DFT results

We ran CCSD(T)//ωB97X-D3(BJ) on electron-impact ion-pair formation from gas-phase CHF$_2$CF$_2$CH$_2$F giving CHF$_2$CF$_2$CHF⁺ and H⁻ (parent molecule: 1,1,2,2,3-pentafluoropropane) (remark: not checked against measurements) and found that its E$_{th}$ (thermochemical, 0 K) is 12.85 eV.